First-principles data

Crystal; Case; Method; Remark; Lowest segregation energy relative to the same kind of site in bulk NiSi (negative if bound) [eV]
Zn-for-Ni substitution at the (011) twin boundary of MnP-structure NiSi; segregant areal density 1.51 nm^-2; DFT-PBEsol; not checked against measurements; -0.55